DFT results

compound & symmetry & case & method & remark & result \\
\hline
α-quartz SiO2 & P3221 & As on Si's site next to a vacancy of Si, charge 0, spin 1/2, about C1 symmetry, nucleus: O with 1 O at 1.33 Å and 1 Si at 1.69 Å, part of the defect, 1.33 Å from the atom with the most spin & r²SCAN on HSE06 geometries & in a test radical the isotropic part was over 25% off the all-electron value & ¹⁷O Fermi contact term -39.6 MHz; ¹⁷O anisotropic HFCC A$_{aniso}$ (A∥ = A$_{iso}$ + 2A_aniso) -50.5 MHz \\
α-Al$_2$O$_3$ & - & V$_{Al}$, charge +1, spin 1, about C1 symmetry, nucleus: O with 3 Al at 1.87 to 1.93 Å, with the most spin, mean of 2 alike & DD-PBE0 on HSE06 geometries & the state is in doubt & ¹⁷O Fermi contact term -28.5 MHz; ¹⁷O anisotropic HFCC A$_{aniso}$ (A∥ = A$_{iso}$ + 2A_aniso) -63.7 MHz; C$_Q$(¹⁷O) -13.9 MHz; net unpaired spin inside the atomic Voronoi polyhedron 0.822 electrons \\
monoclinic Ga$_2$O$_3$ & - & Cu$_{Ga}$, charge 0, spin 1, on the Ga site with 6 O at a mean 2.00 Å, about Cs symmetry, nucleus: O with 3 Ga at 1.87 to 2.08 Å and 1 Cu at 1.98 Å, 1.98 Å from the atom with the most spin & DD-PBE0 on HSE06 geometries & - & ¹⁷O Fermi contact term -26.6 MHz; ¹⁷O anisotropic HFCC A$_{aniso}$ (A∥ = A$_{iso}$ + 2A_aniso) -13.0 MHz; net unpaired spin inside the atomic Voronoi polyhedron 0.143 electrons \\
m-ZrO$_2$ & - & La$_{Zr}$, charge +2, spin 3/2, about C1 symmetry, nucleus: O with 3 Zr at 2.09 to 2.27 Å and 1 O at 2.31 Å, 5.33 Å from the atom with the most spin & r²SCAN on HSE06 geometries & a lower, rearranged state exists; in a test radical the isotropic part was over 25% off the all-electron value & ¹⁷O Fermi contact term -23.4 MHz; ¹⁷O anisotropic HFCC A$_{aniso}$ (A∥ = A$_{iso}$ + 2A_aniso) -21.4 MHz \\
wurtzite ZnO & No. 186 & F$_{O}$–N$_{O}$ center, charge +1, spin 1/2, about Cs symmetry, nucleus: O with 4 Zn at 1.92 to 1.99 Å, 3.24 Å from the atom with the most spin, mean of 2 alike & r²SCAN on HSE06 geometries & in a test radical the isotropic part was over 25% off the all-electron value & ¹⁷O Fermi contact term -1.87 MHz; ¹⁷O anisotropic HFCC A$_{aniso}$ (A∥ = A$_{iso}$ + 2A_aniso) -2.94 MHz \\
InGaZnO4 & P2/m & Hf on In's site next to interstitial O, Ga and Zn ordered in rows, charge +2, spin 1/2, on the In site with 6 O at a mean 2.19 Å, about Cs symmetry, nucleus: O with 1 O at 1.32 Å, 1 Ga at 2.22 Å and 1 Hf at 2.30 Å, part of the defect and with the most spin & DD-PBE0 on HSE06 geometries & - & ¹⁷O Fermi contact term -43.7 MHz; ¹⁷O anisotropic HFCC A$_{aniso}$ (A∥ = A$_{iso}$ + 2A_aniso) -91.4 MHz; net unpaired spin inside the atomic Voronoi polyhedron 0.521 electrons \\
monoclinic HfO$_2$ & No. 14 & Ti$_{Hf}$–V$_{O}$ center, charge -2, spin 1, on the O site with 4 Hf at a mean 2.20 Å, about C1 symmetry, nucleus: O with 2 Hf at 1.98 to 2.06 Å and 1 Ti at 2.13 Å, 2.13 Å from the atom with the most spin & r²SCAN on HSE06 geometries & in a test radical the isotropic part was over 25% off the all-electron value & ¹⁷O Fermi contact term 1.02 MHz; ¹⁷O anisotropic HFCC A$_{aniso}$ (A∥ = A$_{iso}$ + 2A_aniso) -0.55 MHz \\
bixbyite In$_2$O$_3$ & No. 206 & Ga$_{In}$–V$_{In}$ center, charge 0, spin 1/2, on the In site with 6 O at a mean 2.19 Å and the In site with 6 O at a mean 2.19 Å, about C1 symmetry, nucleus: O with 1 O at 1.31 Å and 2 In at 2.45 to 2.49 Å, with the most spin & r²SCAN on HSE06 geometries & in a test radical the isotropic part was over 25% off the all-electron value & ¹⁷O Fermi contact term -74.2 MHz; ¹⁷O anisotropic HFCC A$_{aniso}$ (A∥ = A$_{iso}$ + 2A_aniso) -84.4 MHz \\
diamond cubic Si & - & Au$_{Si}$–O$_{i}$ center, charge 0, spin 1/2, about Cs symmetry, nucleus: O with 2 Si at 1.62 to 1.63 Å, part of the defect, 3.79 Å from the atom with the most spin & DD-PBE0 on HSE06 geometries & - & ¹⁷O Fermi contact term 0.70 MHz; ¹⁷O anisotropic HFCC A$_{aniso}$ (A∥ = A$_{iso}$ + 2A_aniso) 0.08 MHz; C$_Q$(¹⁷O) -5.16 MHz; net unpaired spin inside the atomic Voronoi polyhedron 0.004 electrons \\
hafnon (HfSiO$_4$) & - & V$_{Si}$, charge 0, spin 1, about C1 symmetry, nucleus: O with 1 O at 1.21 Å, part of the defect and with the most spin & HSE06 hybrid DFT & a lower, rearranged state exists; the state is in doubt & ¹⁷O Fermi contact term -46.8 MHz; ¹⁷O anisotropic HFCC A$_{aniso}$ (A∥ = A$_{iso}$ + 2A_aniso) 51.4 MHz; C$_Q$(¹⁷O) -8.26 MHz; electric field gradient asymmetry parameter 0.11; net unpaired spin inside the atomic Voronoi polyhedron 1.078 electrons; N$_s$↑ − N$_s$↓ in the atom's PAW sphere 0.017 electrons \\
HfZrO4 & Pc & Cu on Hf's site, polar orthorhombic phase, Hf and Zr in alternate (001) planes, charge -1, spin 1, about C1 symmetry, nucleus: O with 1 Cu at 2.09 Å, 1 Hf at 2.13 Å and 2 Zr at 2.13 to 2.25 Å, 2.09 Å from the atom with the most spin & DD-PBE0 on HSE06 geometries & - & ¹⁷O Fermi contact term -22.7 MHz; ¹⁷O anisotropic HFCC A$_{aniso}$ (A∥ = A$_{iso}$ + 2A_aniso) -12.2 MHz; C$_Q$(¹⁷O) -2.29 MHz; net unpaired spin inside the atomic Voronoi polyhedron 0.142 electrons \\
anatase TiO2 & I41/amd & Ge on Ti's site, charge +1, spin 1/2, about Cs symmetry, nucleus: O with 1 Ge at 1.97 Å and 2 Ti at 2.09 to 2.30 Å, with the most spin & PBEsol on HSE06 geometries & - & ¹⁷O Fermi contact term -25.7 MHz; ¹⁷O anisotropic HFCC A$_{aniso}$ (A∥ = A$_{iso}$ + 2A_aniso) -93.6 MHz; C$_Q$(¹⁷O) -8.48 MHz; net unpaired spin inside the atomic Voronoi polyhedron 0.640 electrons \\